We ran HSE06 on a (11-20)-oriented surface of La2PtAl (R3m) (6.8-Å-thick slab) (remark: doubtful: it includes the strain energy of another functional's geometry) and found that its surface energy is 1.08 J/m2.
When the (11-20) surface of Mg2Pb3S4Se (R-3m) (8.0 Å film) is calculated with LAK (remark: doubtful: it includes the strain energy of another functional's geometry), the surface energy is 0.20 J/m2.
When the (110) surface of Fe4Co3PtNi2 (P4mm) (8.0 Å film) is calculated with MACE-MPA-0 (machine-learned potential), the surface energy is 2.13 J/m2.
When the (110) surface of Fe5Pt3PdNi (P4mm) (5.6 Å film) is calculated with EAM (force field), the surface energy is 2.30 J/m2.
When the (110) surface of V2RhPt3 (Pmm2) (4.4 Å film) is calculated with PET-OMat-S (machine-learned potential), the surface energy is 1.86 J/m2.
When a (010)-oriented surface of Hf2N2O (P21/m) (5.1-Å-thick slab) is calculated with BEEF-vdW (remark: doubtful: it includes the strain energy of another functional's geometry), the surface energy is 1.97 J/m2.
We ran PET-OMat-S (machine-learned potential) on the (100) surface of Pd3In2As (Cmc21) (5.8 Å film) (remark: doubtful: the cells may differ in a second way, such as a distortion that only some of them made, so their differences needn't come from the stated change) and found that its surface energy is 0.80 J/m2.
When a (11-20)-oriented surface of CaHgI2 (R-3m) (19.7-Å-thick slab) is calculated with LDA (remark: doubtful: it includes the strain energy of another functional's geometry), the surface energy is 0.18 J/m2.
We ran r2SCAN on a (110)-oriented surface of Pb3Sn2SeTe4 (I4/mmm) (9.5-Å-thick slab) and found that its surface energy is 0.24 J/m2.
We ran PET-OMat-S (machine-learned potential) on a (100)-oriented surface of SrLaCo (Cmcm) (5.9-Å-thick slab) (remark: doubtful: a label or description may not fit the structure that was computed) and found that its surface energy is 0.32 J/m2.
We ran MACE-MPA-0 (machine-learned potential) on a (110)-oriented surface of Mg3Gd (Fm-3m) (7.7-Å-thick slab) (remark: not the ground state) and found that its surface energy is 0.75 J/m2.
When a (10-10)-oriented surface of NbPdSi (P-62m) (14.8-Å-thick slab) is calculated with HSE12s (remark: doubtful: it includes the strain energy of another functional's geometry), the surface energy is 2.05 J/m2.
We ran MACE-MPA-0 (machine-learned potential) on a (001)-oriented surface of Ir3Co4 (P-1) (11.6-Å-thick slab) and found that its surface energy is 2.40 J/m2.
When the (100) surface of Y3PSb2 (I4/mmm) (4.2 Å film) is calculated with LDA (remark: doubtful: it includes the strain energy of another functional's geometry), the surface energy is 1.09 J/m2.
We ran PET-OMat-S (machine-learned potential) on a (110)-oriented surface of PdAu2Sn2Sb2 (C2/m) (11.8-Å-thick slab) and found that its surface energy is 0.55 J/m2.
When a (110)-oriented surface of Cs2NaScH6 (Fm-3m) (6.3-Å-thick slab) is calculated with HSE06, the surface energy is 0.27 J/m2.
When a (10-10)-oriented surface of Sc2Rh3Ga (P-3m1) (11.4-Å-thick slab) is calculated with PBEsol, the surface energy is 2.10 J/m2.
When a (110)-oriented surface of Pt2NiCu3 (C2/m) (10.1-Å-thick slab) is calculated with r2SCAN, the surface energy is 2.24 J/m2.
We ran PBEsol on a (11-20)-oriented surface of CaHgBr2 (R-3m) (14.5-Å-thick slab) and found that its surface energy is 0.22 J/m2.
We ran r2SCAN on the (110) surface of VNi2Ga (Fm-3m) (4.0 Å film) and found that its surface energy is 1.91 J/m2.
When the (110) surface of SrSn2Se3 (Pmc21) (11.3 Å film) is calculated with HSE06, the surface energy is 0.25 J/m2.
We ran HSE12s on a (100)-oriented surface of TiTa2NbC4 (I-4m2) (8.8-Å-thick slab) (remark: doubtful: it includes the strain energy of another functional's geometry) and found that its surface energy is 1.70 J/m2.
When the (100) surface of NbNiSi2 (P4/nmm) (8.9 Å film) is calculated with MACE-MPA-0 (machine-learned potential), the surface energy is 2.26 J/m2.
We ran r2SCAN on a (11-20)-oriented surface of Ru2Ir2CuAl3 (R-3m) (8.4-Å-thick slab) and found that its surface energy is 2.41 J/m2.